As measured, Sb2S3 (Pnma) has a formation enthalpy of -0.328 eV/atom (orthorhombic). According to BLYP+D3(BJ), Sb₂S₃ (antimony sulfide) (Pnma, no. 62) (remark: doubtful: it includes the strain energy of another functional's geometry) has a formation enthalpy of -0.58 eV atom⁻¹.
According to r²SCAN, InGaAs2 (Cm) (Cm order with 44% unlike pairs) has a formation enthalpy of -0.39 eV atom⁻¹.
According to PBE, V2WMoS8 (P-6m2) (remark: doubtful: it includes the strain energy of another functional's geometry) has a formation enthalpy of -0.87 eV atom⁻¹.
According to r²SCAN, ZrHfO4 (P-4m2) (remark: doubtful: it includes the strain energy of another functional's geometry) has a formation enthalpy of -3.82 eV atom⁻¹.
According to r²SCAN, Sn₂GeSiO₈ (C2/m, no. 12) has a formation enthalpy of -2.02 eV atom⁻¹.
According to r²SCAN+rVV10, Sb₂RhCoO₆ (P4mm, no. 99) (remark: doubtful: it includes the strain energy of another functional's geometry) has a formation enthalpy of -1.02 eV atom⁻¹.
According to LDA, Fe₃Co₄Ni₅ (Pmmm, no. 47) (remark: doubtful: it includes the strain energy of another functional's geometry) has a formation enthalpy of 0.02 eV atom⁻¹.
At the PBE+rVV10L level, a free-standing 2D crystal of SnZrTiS₆ shows a formation enthalpy of -1.03 eV atom⁻¹.
According to r²SCAN+rVV10, SrVS3 (P63/mmc) (remark: doubtful: it includes the strain energy of another functional's geometry) has a formation enthalpy of -1.60 eV atom⁻¹.
At the r²SCAN level, Sr₂MgReO₆ (Fm3̄m, no. 225) shows a formation enthalpy of -2.72 eV atom⁻¹.
At the PBE level, LiPtF6 (R-3) (remark: doubtful: it includes the strain energy of another functional's geometry) shows a formation enthalpy of -1.71 eV atom⁻¹.
According to PBEsol, Ta₂VCN₂ (P3m1, no. 156) has a formation enthalpy of -0.97 eV atom⁻¹.